DFT results

Task: estimate the r²SCAN result for an ordered alloy with As on 1 of 32 Si sites in Si (Fd-3m) (neutral Si31As cell of symmetry I-43m, in tension along [111], other stresses relaxed) (remark: run without spin, though a magnetic state lies lower at the highest stress).
Answer: distance between the Si-As neighbours that the load stretches most (at 0% tensile strain) 2.426 Å, distance between the Si-As neighbours that the load stretches most (at 1% tensile strain) 2.442 Å, distance between the Si-As neighbours that the load stretches most (at 2.5% tensile strain) 2.471 Å, distance between the Si-As neighbours that the load stretches most (at 5% tensile strain) 2.530 Å, distance between the Si-As neighbours that the load stretches most (at 7.5% tensile strain) 2.603 Å and distance between the Si-As neighbours that the load stretches most (at 10% tensile strain) 2.695 Å